Simulation summary

Formula, Symmetry, Theory, Formation enthalpy [eV/atom]
VCu2LiS4, "P-42m, no. 111", r²SCAN, -0.89